{"formula": "OH-terminated α-quartz SiO2(0001) (9.7 geminal silanols/nm²)", "case": "etch step (*O)2Si(OH)2 + HCl(g) + H2O(g) → (*O)2SiCl(OH) + H2O(g) + H2O(g) (HCl replacing OH, with H2O as the proton's relay), 1.44 nm² cell", "xc": "HSE06-D3(BJ)//r2SCAN+rVV10", "remark": "r2SCAN+rVV10 missed its lab check on barriers; a higher saddle may lie on the way; the saddle covers only a later part of the step", "energy barrier from the adsorbed state [eV]": 1.20, "energy of the transition state relative to the isolated reactants [eV]": 0.26, "effective barrier including desorption, defined as the largest rise from any state to a later state [eV]": 1.36}
{"formula": "polar orthorhombic HfO2", "sg": "Pca21", "case": "aluminum–tantalum defect pair (Al_Hf–Ta_Hf), in its lowest form at each charge", "xc": "DFT-r2SCAN", "remark": "not checked against measurements", "minimum principal component of the elastic dipole tensor for q = 0 (positive = expansive) [eV]": -13.8, "second-largest principal component of the elastic dipole tensor for charge state 0 (positive if the defect expands the lattice) [eV]": -11.3, "largest eigenvalue of the defect force-dipole tensor at charge 0 (positive when the defect expands the lattice) [eV]": -0.5}